Calculated properties

With DFT-r2SCAN, we obtain for the (P<sub>In</sub>–S<sub>P</sub>) defect complex in indium(III) phosphide (charge +1, C3v symmetry) (remark: further local modes may be missing) a mean distance from P to 3 P neighbours (for the defect's P, 64-site cell, one k-point) of 2.270 Å, a mean distance from S to 3 In neighbours (for the defect's S, 64-site cell, one k-point) of 2.519 Å and a net spin moment of 0 μB.